Calculated properties

Task: estimate the rMS-RPBEl result for rhombohedral SrUO4 (remark: doubtful).
Answer: direction-averaged hole mass mh (harmonic mean) 1.524 mₑ

Q: What does r2SCAN give for a neutral W antisite on the Ge site in W3Ge (space group Pm-3n, #223) (32-site supercell)?
A: The average outward displacement of the defect's nearest neighbors is 0.018 Å and the largest displacement magnitude among host-lattice atoms is 0.028 Å.

Q: What does HSE06 give for vanadium-site Mn (site 3 of 3) in V5S8 (space group C2/m, #12) (site fraction 1/10) (remark: doubtful: the cells may be in different spin or electronic states, so their differences needn't come from the stated change)?
A: The average DOS within approximately ±0.4 eV of the Fermi level is 0.045 states/eV per atom.

Q: What does PBEsol give for Ir3Sn4 (space group P-1, #2)?
A: The calculated band gap Eg is 0.00 eV.

Task: estimate the TASK result for a 2D form of ZnSbI (space group Cmcm, #63) (2 layers thick).
Answer: electron affinity χ 3.57 eV

Task: estimate the vdW-DF-cx result for a 2D form of Hf2TaS4Se2 (space group C2/m, #12) (2 layers thick).
Answer: average DOS within approximately ±0.2 eV of the Fermi level 0.342 states/eV per atom

Q: What does LDA give for a neutral Si vacancy (site 6 of 12) in GeSi12C3 (space group P1) (32-atom cell)?
A: The average DOS within approximately ±0.4 eV of the Fermi level is 0.137 states/eV per atom.

Task: estimate the optB86b-vdW result for the (101) surface plane of CuAl2Se4 (space group I-42m, #121) (d_slab = 4.8 Å).
Answer: average DOS within approximately ±0.2 eV of the Fermi level 1.044 states/eV per atom

Q: What does vdW-DF2 give for the (10-10) surface of KFeMo2O8 (space group P-3m1) (14.8 Å film)?
A: The magnetic moment is 0.19 Bohr magnetons per atom.

Q: What does vdW-DF3-opt1 give for a neutral C vacancy (next to 6 V) in VTiCN (space group R3m, #160) (32-site supercell)?
A: The average DOS within approximately ±0.4 eV of the Fermi level is 0.458 states/eV per atom.

Task: estimate the HSEsol result for the (110) surface of HfZr4C4N (space group I4/mmm) (9.3 Å film).
Answer: calculated band gap Eg 0.00 eV

Task: estimate the optB86b-vdW result for ScRu2P2 (space group I4/mmm, #139).
Answer: average DOS within approximately ±0.2 eV of the Fermi level 0.399 states/eV per atom

Q: What does HSE06 give for the (11-20) surface plane of Cs2K2CdP2 (space group R-3m, #166) (d_slab = 14.4 Å)?
A: The γ_surf is 0.24 J/m^2.

Q: What does HSE06 give for a neutral Au vacancy (site 1 of 3) in La2Au4Al3Si (space group P-4m2, #115) (30-site supercell)?
A: The average DOS within approximately ±0.4 eV of the Fermi level is 0.407 states/eV per atom.

Task: estimate the HSE12 result for O-site Cl (site 1 of 4) in monazite LaCrO4 (site fraction 1/16) (remark: doubtful).
Answer: calculated largest spacing between adjacent energy levels near the Fermi level 2.732 eV

Q: What does HISS give for Nb substituting for Pt (site 1 of 2) in a sheet of HfTiPt2Se8 (1 in 4)?
A: The electron affinity χ is 4.56 eV.

Task: estimate the PET-MAD-S 1.6 (machine-learned potential) result for RaCd2P2 (space group P-3m1, #164).
Answer: minimum optical phonon frequency ω_min at the Γ point (imaginary modes negative) 53.42 1/cm

Task: estimate the PBEsol result for the (11-20) surface of SnGe3Se3Te (space group R3m) (6.1 Å film).
Answer: electron affinity χ 4.27 eV

Task: estimate the vdW-DF2 result for the neutral H interstitial in ScHf3Ir12 (space group P4/mmm, #123) (32-site supercell).
Answer: average DOS within approximately ±0.4 eV of the Fermi level 0.761 states/eV per atom

Task: estimate the vdW-DF2 result for Na7PbLi8S8 (space group C2/m, #12) (small pair separation) (remark: doubtful: it includes the strain energy of another functional's geometry).
Answer: E(pair) − E(isolated defects) -1.118 eV

Q: What does r2SCAN give for HfZr11Al12 (space group Imm2)?
A: The average DOS within approximately ±0.4 eV of the Fermi level is 0.702 states/eV per atom.

Q: What does PET-OMAD-S+D3(BJ) (machine-learned potential) give for Mg2SeBr2 (space group C2/m, #12)?
A: The compression modulus is 34 GPa.

Q: What does PBEsol+DMFT give for Rh3NiGa2 (space group P-3m1, #164)?
A: The maximum dynamically screened moment of a d shell in the paramagnetic state is 0.580 Bohr magnetons, the maximum short-time (τ = 0) d-shell moment is 1.190 Bohr magnetons and the quasiparticle mass enhancement factor m*/mb is 1.834.

Q: What does PBEsol give for the (11-20) surface plane of Ti3VC2P2 (space group P3m1, #156) (d_slab = 4.7 Å)?
A: The average DOS within approximately ±0.2 eV of the Fermi level is 0.561 states/eV per atom.